First-principles data

compound & symmetry & system & method & result \\
\hline
C12H7Br3O & P-1 & - & r²SCAN+rVV10 & bulk modulus 10 GPa \\
SrLa2B18 & #123 & - & r²SCAN & interband ε2 (3 eV) 5.4; interband ε2 (5 eV) 8.7 \\
ordered Mg0.5Zn0.5SnAs2 & #82 & - & HSE06 & calculated band gap 0.98 eV \\
RhPdPt2 & #123 & - & r²SCAN & plasma frequency 6.78 eV; rms Fermi velocity 4.76 ×10⁵ m/s; resistivity times mean free path 5.89 ×10⁻¹⁶ Ω m²; lowest plasma frequency 6.08 eV; highest plasma frequency 7.11 eV; resistivity times mean free path along best axis 5.37 ×10⁻¹⁶ Ω m² \\
La2Ni4GeAs3 & #115 & - & r²SCAN & bulk modulus 124 GPa \\
ordered AlSb0.5P0.5 & #122 & - & r²SCAN+rVV10 & nearest neighbours (Al–P) 2.39 Å; nearest neighbours (Al–Sb) 2.65 Å \\
LaMgNiCd & Cmc21 & - & r²SCAN & quadrupole coupling size (Mg) 2.84 MHz; highest NQR line (Mg) 0.840 MHz; field gradient Vzz (Ni) 8.72 ×10²¹ V/m²; field gradient's asymmetry (Ni) 0.13; quadrupole coupling size (Ni) 34.2 MHz; highest NQR line (Ni) 17.1 MHz \\
Y3AlO6 & #36 & - & r²SCAN & elastic constant (C11) 271 GPa; elastic constant (C12) 80.0 GPa; elastic constant (C13) 94.7 GPa; elastic constant (C22) 252 GPa; elastic constant (C23) 95.9 GPa; elastic constant (C33) 316 GPa \\
RaSiAs2 & I-42d & - & r²SCAN+rVV10 & mean Bader charge (Ra) 1.39 e; mean Bader charge (Si) 1.08 e; mean Bader charge (As) -1.24 e \\
Sr3Ca12La & #123 & - & r²SCAN & largest spin moment within a sphere 0.92 μB \\
Na2PdAuIn4 & #38 & - & r²SCAN & states at Fermi level with spin-orbit coupling 0.36 per eV per atom \\
Fe14CoRu & #65 & - & r²SCAN & formation energy -0.02 eV/atom \\
TiNbSn2Sb2 & #99 & Mössbauer hyperfine parameters of 119Sn & r²SCAN & isomer shift against CaSnO3 or SnO2 (Sn) 1.80 mm/s; quadrupole splitting (Sn) 1.29 mm/s; field gradient Vzz (Sn) -15.6 ×10²¹ V/m²; field gradient's asymmetry (Sn) 0.00 \\
SrY4Rh5 & #123 & - & r²SCAN & volume 20.6 Å³/atom \\
NaCHN4·H2O & #51 & - & r²SCAN+rVV10 & mean Bader charge (Na) 0.88 e; mean Bader charge (C) 1.02 e; mean Bader charge (O) -1.30 e; mean Bader charge (N) -0.50 e; mean Bader charge (H) 0.46 e \\
Pd2CuAgAu4 & #123 & - & r²SCAN & formation energy -0.10 eV/atom \\
NdPO4 & P21/c & - & r²SCAN & elastic constant (C46) -14.5 GPa \\
Ba2AlF7 & #15 & - & r²SCAN & gap slope with pressure 103 meV/GPa; calculated gap slope with log volume -5.54 eV; calculated least direct gap slope with log volume -5.54 eV; hydrostatic bulk modulus 53.7 GPa \\
K2CdFeO4 & #82 & - & r²SCAN+U & electron effective mass 11.00 m_e \\
Tl2GeIBrCl2 & #107 & - & HSE06 & calculated band gap 1.94 eV \\
BaAu3Zn2 & #63 & - & r²SCAN & states at the Fermi level per eV per atom of its element (Ba 5d) 0.68; states at the Fermi level per eV per atom of its element (Au 5d) 0.052; states at the Fermi level per eV per atom of its element (Zn 3d) 0.007 \\
Mg3Au4Al4 & #71 & - & r²SCAN & formation energy -0.46 eV/atom \\
Tl2Se3 & #15 & - & r²SCAN+rVV10 & distance to the next valence band 0.09 eV \\
La4NiAg3 & #25 & - & r²SCAN & states at the Fermi level 0.89 per eV per atom \\
ThCu2 & P6/mmm & - & r²SCAN & plasma frequency 4.83 eV; rms Fermi velocity 5.28 ×10⁵ m/s; resistivity times mean free path 12.5 ×10⁻¹⁶ Ω m²; lowest plasma frequency 3.95 eV; highest plasma frequency 5.21 eV; resistivity times mean free path along best axis 10.8 ×10⁻¹⁶ Ω m² \\
ilmenite-type ZnSnO3 & #148 & - & r²SCAN & electron mass (in the ab plane) 0.23 m_e; electron mass (along c) 0.24 m_e \\
Na2MgZrS4 & #10 & - & r²SCAN & electron mass (along b) 0.30 m_e; electron mass (along [101]) 0.90 m_e; electron mass (at 3° from [10−1]) 9.0 m_e \\
LaMoBO6 & #4 & - & r²SCAN + spin-orbit coupling & valence spin splitting 3 meV; conduction spin splitting 1 meV \\
La2PtGa3 & #69 & - & r²SCAN & permittivity at 633 nm (ε1) -0.68; permittivity at 633 nm (ε2) 11 \\
MnRhIr2 & I4/mmm & - & r²SCAN & electrons per atom (filled shells, Mn 3d) 5.6; band centre from the Fermi level (filled shells, Mn 3d) -2.97 eV; electrons per atom (filled shells, Rh 4d) 8.2; band centre from the Fermi level (filled shells, Rh 4d) -3.31 eV; electrons per atom (filled shells, Ir 5d) 7.9; band centre from the Fermi level (filled shells, Ir 5d) -3.47 eV \\
Ba8Rh3Ag & R-3m & - & r²SCAN+rVV10 & volume 42.7 Å³/atom \\
Sr3Mg2Ag4 & #12 & - & r²SCAN & bulk modulus 36 GPa \\